Relaxed structures from a DFT study of N on Si's site near the interface of SiO2 on Si(001)

They can include metastable forms and reference structures, such as a clean host or a free molecule. Learned potentials proposed many of the starting structures, and made any amorphous part.

A periodic cell (H6NO86Si165, charge +1), relaxed in r2SCAN:
258
Lattice="12.1738 0 0 0 12.1738 0 -0.3008 0.1299 29.8115" pbc="T T T"
Si 9.364 11.264 0.093
O 3.812 1.374 0.208
O 1.137 8.14 0.164
O 5.771 6.334 0.264
O 10.397 10.065 0.425
Si 2.289 0.828 0.537
Si 5.263 2.011 0.65
Si 2.632 8.702 0.582
Si 7.093 10.644 0.588
Si 11.922 3.85 0.685
Si 7.392 6.697 0.662
Si 11.761 7.611 0.651
Si 4.297 5.831 0.808
Si 9.55 3.281 0.854
O 9.916 0.282 1.026
Si 2.397 10.863 1.706
N 3.477 7.293 1.757
Si 6.104 0.16 1.903
Si 1.119 2.365 1.929
Si 0.024 5.804 1.947
Si 7.118 8.655 1.888
Si 10.894 9.411 1.862
Si 4.756 3.851 2.029
Si 8.405 4.996 1.965
Si 9.665 1.401 2.2
Si 1.996 6.698 3.03
Si 5.143 7.951 3.073
Si 0.509 10.401 3.118
Si 4.194 11.579 3.138
Si 2.916 3.118 3.281
Si 6.639 4.286 3.349
Si 10.283 5.542 3.336
Si 9.003 9.1 3.29
Si 7.808 0.699 3.412
Si 11.578 1.78 3.436
Si 1.192 8.53 4.427
Si 5.941 6.173 4.549
Si 4.7 9.76 4.547
Si 3.548 1.221 4.55
Si 2.423 4.963 4.61
Si 8.442 10.963 4.636
Si 10.873 3.681 4.665
Si 9.653 7.337 4.69
Si -0.047 12.096 4.685
Si 7.197 2.493 4.75
Si 11.553 7.945 5.925
Si 2.916 9.157 5.943
Si 6.587 10.315 5.937
Si 1.773 0.61 5.987
Si 5.336 1.832 5.994
Si 9.057 3.076 6.046
Si 0.542 4.358 5.956
Si 4.208 5.519 6.007
Si 7.782 6.747 5.977
Si 10.265 11.549 6.014
Si 1.151 2.486 7.3
Si -0.07 6.141 7.345
Si 3.565 7.349 7.341
Si 5.974 12.161 7.317
Si 9.666 1.226 7.36
Si 4.777 3.669 7.358
Si 8.406 4.912 7.359
Si 7.205 8.543 7.367
Si 10.904 9.735 7.352
Si 2.35 10.968 7.354
Si 7.816 0.613 8.684
Si 11.497 1.875 8.69
Si 2.95 3.079 8.707
Si 6.599 4.269 8.73
Si 10.26 5.528 8.696
Si 1.751 6.727 8.716
Si 5.388 7.929 8.734
Si 9.059 9.127 8.718
Si 0.526 10.388 8.726
Si 4.172 11.564 8.715
Si -0.076 0.062 10.074
Si 3.558 1.242 10.06
Si 7.226 2.441 10.074
Si 10.886 3.696 10.066
Si 2.365 4.897 10.085
Si 5.982 6.086 10.109
Si 9.637 7.299 10.103
Si 1.123 8.548 10.07
Si 4.786 9.758 10.088
Si 8.443 10.982 10.058
Si 5.386 1.84 11.421
Si 9.055 3.091 11.434
Si 0.557 4.275 11.445
Si 11.477 7.922 11.435
Si 2.949 9.134 11.424
Si 6.615 10.386 11.431
Si 10.259 11.626 11.422
Si 1.743 0.655 11.454
Si 4.163 5.488 11.5
Si 7.813 6.672 11.483
Si 10.834 9.767 12.746
Si 9.674 1.29 12.802
Si 4.801 3.63 12.835
Si -0.041 6.097 12.794
Si 3.528 7.341 12.838
Si 7.187 8.542 12.768
Si 2.333 10.96 12.753
Si 5.994 12.215 12.804
Si 1.182 2.479 12.87
Si 8.436 4.853 12.896
Si 7.821 0.743 14.148
Si 8.988 9.196 14.102
Si 0.502 10.318 14.079
Si 4.142 11.548 14.124
Si 11.494 1.894 14.196
Si 10.346 5.503 14.171
Si 1.732 6.688 14.238
Si 5.371 7.973 14.153
Si 3.045 3.002 14.28
Si 6.571 4.218 14.272
Si 9.713 7.398 15.423
Si 8.361 11.06 15.427
Si -0.095 12.148 15.412
Si 5.969 6.16 15.486
Si 4.771 9.773 15.545
Si 3.595 1.092 15.634
Si 10.919 3.704 15.625
Si 2.499 4.885 15.599
Si 1.053 8.536 15.553
Si 7.142 2.381 15.751
Si 7.937 6.592 16.65
Si 10.277 11.434 16.708
Si 1.78 0.088 16.814
Si 2.834 9.33 16.831
Si 6.435 10.918 16.782
Si 8.886 3.55 16.884
Si 0.676 4.312 16.927
Si 11.248 8.455 16.878
Si 5.533 1.041 17.035
Si 4.303 5.559 17.023
O 8.29 5.063 17.117
O 10.729 9.952 17.239
O 2.325 10.802 17.325
O 0.384 5.762 17.608
H 4.8 4.32 17.695
H 10.032 0.148 17.876
O 7.838 7.614 17.919
O 1.28 0.749 18.214
O 1.041 3.331 18.181
O 3.074 8.396 18.174
O 6.87 10.142 18.175
O 9.226 3.108 18.426
O 11.346 7.841 18.388
Si 4.143 7.272 18.688
Si 11.696 6.341 18.847
Si 7.022 8.664 18.83
O 10.344 5.483 18.995
O 5.534 8.053 18.997
Si 1.587 2.086 19.054
Si 4.604 1.347 19.267
O 3.196 2.197 19.26
Si 9.659 4.152 19.6
O 4.308 12.034 19.883
O 0.403 6.325 20.182
O 3.712 6.681 20.169
O 7.833 8.823 20.216
O 5.601 2.13 20.282
O 0.786 1.979 20.457
O 10.769 3.43 20.488
O 8.387 4.614 20.455
H 2.119 11.046 20.703
O 6.062 5.711 20.818
O 10.583 0.89 21.14
O 7.991 1.495 21.147
H 2.436 7.977 21.077
O 8.679 11.167 21.14
Si 3.465 11.4 21.144
Si 11.535 2.212 21.187
Si 4.697 6.321 21.435
Si 8.121 9.703 21.545
Si 6.542 2.041 21.598
Si 7.268 4.929 21.552
Si 9.111 0.451 21.67
Si 0.565 6.956 21.658
O 1.73 8.068 21.725
O 4.217 10.085 21.717
O 11.355 7.658 22.086
O 6.723 3.539 22.189
O 5.037 7.671 22.248
O 3.387 0.329 22.334
O 4.046 5.19 22.396
O 6.731 9.775 22.36
O 9.233 9.063 22.506
O 0.851 5.7 22.642
Si 5.234 9.232 22.623
O 11.779 2.684 22.718
O 5.879 1.098 22.751
O 7.787 5.877 22.762
O 9.975 4.614 23.209
Si 10.419 8.27 23.233
O 9.084 0.516 23.289
Si 4.362 1.108 23.355
O 3.888 2.652 23.361
Si 3.889 4.223 23.69
Si 11.013 3.553 23.85
Si 8.962 5.697 23.86
O 9.749 7.081 24.119
Si 1.096 5.361 24.193
O 11.308 9.195 24.235
O 4.973 9.406 24.226
O 2.474 4.563 24.386
O 11.373 0.3 24.493
Si 9.9 0.962 24.598
O -0.083 4.379 24.733
O 4.29 0.379 24.821
O 10.114 2.556 24.751
O 5.03 4.504 24.817
O 1.147 6.747 25.021
O 1.756 11.937 25.114
O 4.772 7.042 25.217
O 8.375 5.17 25.265
Si 5.433 8.494 25.484
O 7.062 8.478 25.615
Si 0.257 12.195 25.669
Si 11.178 9.428 25.841
O 9.105 0.467 25.897
Si 3.138 12.221 25.923
Si 4.936 5.628 25.976
O 9.583 9.45 26.078
O 11.893 10.805 26.35
Si 1.099 7.402 26.494
O 0.372 1.388 26.59
Si 8.075 9.277 26.603
Si 7.762 5.099 26.745
O 11.862 8.189 26.655
O 2.272 8.512 26.654
O 2.968 1.384 26.84
O 6.295 5.772 26.834
O 7.457 10.765 26.791
O 4.859 8.97 26.93
O 3.713 5.291 26.97
O 3.309 10.978 26.977
O 7.485 3.565 27.157
Si 8.276 12.113 27.152
Si 3.379 9.41 27.41
Si 1.607 1.944 27.527
O 1.288 6.176 27.556
O 7.24 1.042 27.708
O 1.841 3.555 27.797
O 8.752 5.878 27.776
Si 2.438 5.083 27.928
O 8.197 8.498 28.018
Si 7.272 2.519 28.356
O 9.308 11.767 28.35
Si 8.734 7.169 28.784
O 1.261 1.153 28.909
O 3.205 9.097 29.027
H -0.171 4.225 29.086
H 6.021 10.561 29.147
O 5.869 2.648 29.184
O 8.538 2.753 29.331
O 10.272 7.4 29.344
O 2.956 5.505 29.438

A periodic cell (H6NO86Si165, net moment 1 μB), relaxed in r2SCAN:
258
Lattice="12.1738 0 0 0 12.1738 0 -0.3008 0.1299 29.8115" pbc="T T T"
Si 9.326 11.228 0.097
O 3.831 1.395 0.189
O 5.792 6.238 0.341
Si 2.289 9.016 0.277
Si 2.279 0.948 0.54
O 10.403 10.102 0.502
Si 11.676 7.698 0.596
Si 7.079 10.533 0.629
Si 5.303 1.937 0.686
Si 11.945 3.923 0.722
Si 7.391 6.644 0.71
O 9.813 0.335 0.939
Si 9.587 3.311 0.881
Si 4.358 5.705 0.967
Si 2.293 11.002 1.659
Si 6.105 0.07 1.908
Si 0.154 5.915 1.89
Si 10.859 9.403 1.937
Si 1.139 2.438 1.954
Si 8.464 4.996 2.022
Si 7.095 8.565 1.972
Si 4.83 3.72 2.085
Si 9.657 1.391 2.183
N 3.802 6.852 2.247
Si 2.176 6.626 3.092
Si 0.517 10.372 3.149
Si 4.169 11.496 3.113
Si 5.145 7.724 3.169
Si 2.956 3.075 3.342
Si 10.399 5.56 3.316
Si 8.983 9.052 3.34
Si 7.816 0.651 3.413
Si 11.596 1.736 3.413
Si 6.698 4.244 3.4
Si 1.266 8.481 4.427
Si 4.714 9.655 4.522
Si 3.565 1.143 4.562
Si 10.918 3.654 4.644
Si 2.429 4.9 4.689
Si 6.04 6.102 4.664
Si 9.708 7.298 4.72
Si 8.448 10.929 4.662
Si -0.035 12.069 4.703
Si 7.232 2.437 4.774
Si 11.615 7.914 5.928
Si 6.579 10.269 5.932
Si 1.79 0.563 6.008
Si 5.356 1.78 6.005
Si 9.104 3.042 6.043
Si 0.563 4.285 5.999
Si 7.864 6.683 6.041
Si 2.951 9.121 5.966
Si 10.279 11.516 6.029
Si 4.244 5.463 6.052
Si 1.17 2.429 7.337
Si 5.993 12.112 7.328
Si 9.696 1.195 7.372
Si 4.803 3.612 7.387
Si 8.463 4.853 7.4
Si -0.04 6.1 7.355
Si 3.597 7.308 7.362
Si 7.238 8.509 7.374
Si 10.938 9.698 7.358
Si 2.373 10.927 7.374
Si 7.837 0.582 8.688
Si 11.519 1.829 8.719
Si 2.973 3.034 8.733
Si 6.63 4.225 8.747
Si 10.304 5.487 8.727
Si 1.777 6.689 8.729
Si 5.42 7.896 8.745
Si 9.087 9.101 8.724
Si 0.549 10.353 8.743
Si 4.192 11.532 8.732
Si 3.579 1.204 10.083
Si 7.251 2.402 10.091
Si 10.921 3.659 10.091
Si 2.389 4.862 10.1
Si 6.009 6.052 10.116
Si 9.66 7.27 10.112
Si 1.143 8.51 10.08
Si 4.81 9.724 10.098
Si 8.469 10.954 10.065
Si -0.055 12.195 10.097
Si 5.408 1.811 11.436
Si 9.079 3.063 11.447
Si 11.495 7.894 11.447
Si 2.969 9.103 11.43
Si 6.638 10.36 11.437
Si 10.277 11.597 11.439
Si 1.761 0.625 11.473
Si 0.584 4.245 11.465
Si 4.188 5.461 11.507
Si 7.835 6.647 11.49
Si 9.698 1.267 12.815
Si 4.821 3.606 12.842
Si -0.023 6.07 12.805
Si 3.547 7.315 12.845
Si 7.206 8.517 12.775
Si 10.848 9.739 12.758
Si 2.35 10.927 12.761
Si 6.015 12.187 12.813
Si 1.201 2.452 12.886
Si 8.457 4.83 12.902
Si 9.003 9.173 14.113
Si 0.515 10.3 14.086
Si 4.157 11.524 14.127
Si 7.841 0.721 14.152
Si 11.51 1.88 14.213
Si 10.36 5.484 14.181
Si 1.75 6.668 14.245
Si 5.387 7.954 14.158
Si 3.062 2.984 14.285
Si 6.589 4.203 14.274
Si 9.727 7.378 15.436
Si 8.377 11.041 15.434
Si -0.082 12.13 15.421
Si 5.984 6.144 15.492
Si 3.604 1.073 15.63
Si 10.93 3.694 15.641
Si 2.514 4.865 15.605
Si 1.064 8.519 15.555
Si 4.786 9.756 15.551
Si 7.16 2.367 15.742
Si 7.947 6.577 16.66
Si 10.29 11.416 16.715
Si 1.789 0.079 16.821
Si 2.841 9.324 16.823
Si 6.449 10.906 16.783
Si 8.89 3.534 16.89
Si 0.689 4.309 16.935
Si 11.263 8.439 16.884
Si 5.547 1.035 17.01
Si 4.315 5.548 17.027
O 8.29 5.045 17.128
O 10.744 9.935 17.25
O 2.336 10.794 17.33
O 0.435 5.76 17.634
H 4.813 4.32 17.719
H 10.045 0.129 17.884
O 7.848 7.599 17.931
O 1.289 0.735 18.227
O 1.031 3.317 18.186
O 3.07 8.392 18.168
O 6.89 10.136 18.18
O 9.214 3.093 18.438
O 11.364 7.829 18.397
Si 4.143 7.273 18.675
Si 7.027 8.657 18.83
Si 11.715 6.33 18.853
O 10.368 5.457 18.958
O 5.534 8.056 18.981
Si 1.584 2.079 19.06
Si 4.619 1.374 19.218
O 3.195 2.2 19.253
Si 9.655 4.155 19.592
O 4.351 12.054 19.836
O 5.625 2.186 20.201
O 0.375 6.315 20.217
O 3.703 6.708 20.162
O 7.821 8.811 20.227
O 8.391 4.675 20.429
O 0.775 1.985 20.462
O 10.746 3.429 20.5
H 2.135 11.072 20.608
O 6.045 5.734 20.816
O 7.997 1.504 21.092
H 2.401 7.924 21.082
O 8.692 11.17 21.096
Si 3.463 11.45 21.08
O 10.58 0.886 21.151
Si 11.523 2.214 21.194
Si 4.694 6.383 21.43
Si 6.552 2.077 21.525
Si 7.27 4.966 21.532
Si 8.112 9.724 21.534
Si 9.095 0.454 21.648
Si 0.526 6.943 21.696
O 4.197 10.159 21.72
O 1.726 8.02 21.763
O 6.747 3.559 22.146
O 11.333 7.686 22.11
O 3.34 0.431 22.215
O 5.063 7.748 22.195
O 6.719 9.859 22.333
O 4.015 5.314 22.432
O 9.204 9.084 22.517
Si 5.23 9.301 22.603
O 5.848 1.14 22.652
O 11.746 2.686 22.726
O 0.766 5.679 22.68
O 7.775 5.905 22.754
Si 4.324 1.216 23.223
O 3.885 2.766 23.21
O 9.97 4.657 23.196
O 9.007 0.507 23.267
Si 10.39 8.297 23.254
Si 3.851 4.297 23.682
Si 10.955 3.55 23.846
Si 8.942 5.718 23.863
O 9.716 7.107 24.136
Si 1.026 5.33 24.229
O 11.266 9.237 24.25
O 4.963 9.443 24.201
O 2.427 4.566 24.388
O 11.281 0.36 24.495
Si 9.796 0.98 24.588
O 4.232 0.541 24.697
O 9.986 2.58 24.701
O -0.132 4.322 24.765
O 4.968 4.535 24.839
O 1.666 12.138 24.983
O 1.035 6.7 25.068
O 4.756 7.075 25.219
O 8.351 5.159 25.252
Si 5.404 8.537 25.472
Si 0.198 0.123 25.648
O 7.032 8.508 25.608
Si 3.063 0.227 25.771
O 9.026 0.48 25.895
Si 11.156 9.488 25.858
Si 4.908 5.668 25.998
O 9.558 9.5 26.112
O 11.898 10.873 26.319
O 2.24 8.593 26.416
Si 1.079 7.462 26.488
O 0.315 1.471 26.599
Si 8.041 9.293 26.617
O 2.907 1.524 26.745
Si 7.738 5.088 26.738
O 11.844 8.251 26.666
O 3.28 11.104 26.702
O 6.287 5.79 26.818
O 7.4 10.774 26.798
O 4.782 9.062 26.878
O 3.716 5.36 27.035
O 7.446 3.557 27.151
Si 3.274 9.569 27.193
Si 8.248 12.1 27.177
Si 1.571 2.054 27.511
O 1.357 6.33 27.637
O 7.27 1.047 27.786
O 1.814 3.666 27.807
O 8.725 5.872 27.761
Si 2.455 5.178 28.025
O 8.133 8.482 28.012
O 9.291 11.674 28.337
Si 7.298 2.542 28.395
Si 8.646 7.145 28.79
O 2.896 9.489 28.764
O 1.275 1.249 28.89
H -0.169 4.186 29.101
O 5.914 2.646 29.247
H 5.991 10.442 29.199
O 8.587 2.852 29.316
O 10.156 7.388 29.379
O 2.968 5.528 29.555
O 0.478 8.606 29.647

A periodic cell (H6NO86Si165, charge -1), relaxed in r2SCAN:
258
Lattice="12.1738 0 0 0 12.1738 0 -0.3008 0.1299 29.8115" pbc="T T T"
Si 9.332 11.243 0.106
O 3.835 1.411 0.185
O 5.9 6.178 0.237
Si 2.211 8.827 0.507
O 10.411 10.122 0.508
Si 2.295 0.936 0.575
Si 11.631 7.714 0.551
Si 7.094 10.549 0.632
Si 5.311 1.939 0.685
Si 11.958 3.938 0.703
Si 7.451 6.638 0.691
O 9.829 0.362 0.923
Si 9.604 3.326 0.868
Si 4.477 5.697 0.919
Si 2.321 10.982 1.647
Si 0.132 5.95 1.838
Si 6.112 0.08 1.909
Si 7.166 8.574 1.948
Si 10.89 9.43 1.941
Si 1.163 2.469 1.952
Si 8.492 5.004 2.024
Si 4.857 3.727 2.078
N 4.007 6.896 2.142
Si 9.674 1.415 2.173
Si 2.213 7.058 2.585
Si 5.254 7.742 3.137
Si 0.523 10.453 3.144
Si 4.167 11.531 3.111
Si 2.952 3.183 3.339
Si 10.419 5.588 3.295
Si 9.021 9.08 3.336
Si 7.832 0.674 3.402
Si 11.607 1.793 3.405
Si 6.718 4.265 3.392
Si 1.283 8.536 4.339
Si 3.57 1.214 4.533
Si 2.413 5.158 4.478
Si 4.746 9.676 4.49
Si 10.949 3.706 4.639
Si 6.072 6.123 4.666
Si 9.735 7.321 4.708
Si 8.463 10.954 4.652
Si -0.033 12.133 4.694
Si 7.257 2.462 4.765
Si 0.653 4.365 5.905
Si 11.658 7.942 5.885
Si 2.963 9.137 5.91
Si 6.593 10.294 5.917
Si 1.809 0.609 5.987
Si 5.366 1.816 5.985
Si 9.132 3.073 6.029
Si 4.21 5.495 5.968
Si 7.894 6.703 6.033
Si 10.294 11.549 6.017
Si 1.193 2.496 7.285
Si 4.803 3.666 7.337
Si -0.011 6.122 7.313
Si 3.612 7.33 7.317
Si 10.963 9.718 7.325
Si 2.392 10.949 7.328
Si 6.005 12.142 7.306
Si 9.712 1.226 7.361
Si 8.485 4.875 7.394
Si 7.256 8.532 7.357
Si 7.848 0.61 8.671
Si 11.549 1.869 8.684
Si 2.99 3.066 8.701
Si 6.632 4.252 8.716
Si 10.336 5.51 8.702
Si 1.796 6.716 8.698
Si 5.428 7.918 8.716
Si 9.109 9.124 8.699
Si 0.572 10.378 8.711
Si 4.202 11.553 8.704
Si 8.485 10.976 10.043
Si -0.035 0.051 10.064
Si 3.591 1.229 10.054
Si 7.255 2.431 10.07
Si 10.938 3.681 10.073
Si 2.403 4.888 10.075
Si 6.019 6.075 10.094
Si 9.68 7.29 10.088
Si 1.16 8.534 10.055
Si 4.822 9.744 10.073
Si 5.417 1.829 11.418
Si 9.09 3.083 11.426
Si 0.602 4.265 11.448
Si 11.512 7.916 11.425
Si 2.984 9.123 11.412
Si 6.652 10.378 11.416
Si 10.296 11.621 11.413
Si 1.778 0.644 11.451
Si 4.199 5.48 11.489
Si 7.85 6.665 11.466
Si 10.862 9.759 12.738
Si 2.365 10.946 12.747
Si 9.706 1.283 12.797
Si 4.827 3.622 12.829
Si -0.011 6.089 12.788
Si 3.559 7.331 12.829
Si 7.218 8.533 12.756
Si 6.026 12.202 12.797
Si 1.215 2.467 12.87
Si 8.466 4.846 12.886
Si 7.849 0.731 14.143
Si 5.401 7.966 14.143
Si 9.015 9.19 14.095
Si 0.529 10.311 14.071
Si 4.171 11.538 14.119
Si 11.522 1.89 14.194
Si 10.371 5.5 14.165
Si 1.76 6.68 14.231
Si 3.072 2.996 14.281
Si 6.596 4.213 14.262
Si 9.731 7.392 15.423
Si 8.385 11.05 15.429
Si -0.071 12.14 15.407
Si 5.99 6.154 15.481
Si 1.073 8.527 15.545
Si 4.797 9.763 15.541
Si 3.618 1.083 15.632
Si 10.939 3.702 15.623
Si 2.514 4.877 15.601
Si 7.161 2.373 15.739
Si 7.953 6.586 16.651
Si 10.304 11.421 16.704
Si 1.8 0.078 16.809
Si 2.853 9.323 16.816
Si 6.456 10.907 16.784
Si 8.899 3.542 16.87
Si 0.69 4.306 16.933
Si 11.27 8.442 16.875
Si 5.552 1.034 17.035
Si 4.32 5.554 17.018
O 8.307 5.055 17.118
O 10.76 9.942 17.245
O 2.35 10.794 17.322
H 4.819 4.323 17.705
O 0.413 5.741 17.654
H 10.062 0.134 17.875
O 7.847 7.597 17.933
O 1.296 0.724 18.221
O 1.046 3.305 18.176
O 3.079 8.391 18.165
O 6.887 10.128 18.181
O 9.224 3.094 18.416
O 11.357 7.826 18.389
Si 4.143 7.264 18.68
Si 7.024 8.649 18.836
Si 11.695 6.329 18.865
O 10.34 5.471 18.996
O 5.534 8.044 18.998
Si 1.583 2.065 19.056
Si 4.608 1.345 19.264
O 3.192 2.185 19.278
Si 9.64 4.143 19.59
O 4.316 12.03 19.882
O 0.359 6.322 20.229
O 3.693 6.687 20.163
O 7.812 8.803 20.237
O 5.598 2.131 20.286
O 8.355 4.61 20.426
O 0.759 1.964 20.45
O 10.736 3.411 20.489
H 2.101 11.083 20.679
O 6.027 5.704 20.818
H 2.401 7.942 21.075
O 8.645 11.156 21.131
Si 3.449 11.412 21.134
O 10.561 0.872 21.151
O 7.979 1.491 21.173
Si 11.511 2.198 21.187
Si 4.666 6.326 21.438
Si 7.249 4.933 21.537
Si 6.528 2.046 21.61
Si 8.078 9.7 21.56
Si 9.088 0.429 21.683
Si 0.517 6.974 21.697
O 1.712 8.057 21.738
O 4.17 10.08 21.702
O 11.323 7.721 22.1
O 6.716 3.546 22.19
O 5.012 7.677 22.244
O 3.373 0.343 22.32
O 3.996 5.207 22.396
O 6.678 9.791 22.356
O 9.176 9.073 22.544
Si 5.183 9.24 22.629
O 11.755 2.681 22.713
O 0.767 5.734 22.706
O 7.78 5.895 22.728
O 5.854 1.114 22.764
O 9.959 4.625 23.179
O 9.06 0.456 23.3
O 3.861 2.676 23.337
Si 10.377 8.292 23.265
Si 4.329 1.13 23.356
Si 3.835 4.241 23.695
Si 10.965 3.542 23.837
Si 8.937 5.694 23.845
O 9.723 7.075 24.122
Si 1.028 5.352 24.248
O 4.887 9.428 24.218
O 11.247 9.22 24.273
O 2.411 4.551 24.377
O 11.352 0.343 24.514
Si 9.86 0.951 24.607
O 10.023 2.556 24.7
O 4.24 0.415 24.819
O -0.143 4.342 24.753
O 4.962 4.537 24.824
O 1.073 6.698 25.121
O 1.704 11.986 25.124
O 8.328 5.136 25.222
O 4.69 7.073 25.223
Si 5.331 8.533 25.505
O 6.964 8.529 25.595
Si 0.216 12.234 25.712
O 9.089 0.462 25.913
Si 11.115 9.445 25.888
Si 3.086 12.278 25.933
Si 4.88 5.664 25.988
O 9.512 9.446 26.104
O 11.831 10.835 26.367
O 0.341 1.431 26.626
Si 1.054 7.433 26.564
O 2.192 8.584 26.574
Si 7.984 9.299 26.604
Si 7.72 5.102 26.715
O 11.796 8.195 26.677
O 2.929 1.461 26.819
O 6.27 5.807 26.783
O 7.39 10.801 26.764
O 4.747 9.011 26.941
O 3.691 5.333 27.013
O 3.252 11.039 26.973
O 7.428 3.578 27.147
Si 8.261 12.103 27.175
Si 3.257 9.467 27.425
Si 1.586 2.014 27.56
O 8.716 5.911 27.703
O 1.325 6.269 27.681
O 7.293 1.069 27.757
O 1.839 3.626 27.832
Si 2.463 5.146 28.047
O 8.042 8.496 28.001
O 9.286 11.659 28.337
Si 7.302 2.556 28.389
Si 8.629 7.172 28.751
O 1.261 1.222 28.932
O 2.959 9.184 28.999
H -0.176 4.176 29.075
O 5.915 2.637 29.232
H 6.014 10.466 29.195
O 8.591 2.876 29.3
O 10.135 7.472 29.289
O 3.034 5.521 29.544
O 0.427 8.628 29.611
